Calculated properties

compound & symmetry & theory & energy of mixing from PbS and MgS in the Fm-3m structure [meV/atom] \\
\hline
tetragonal MgPbS2 & P4/mmm & r2SCAN & 196.3 \\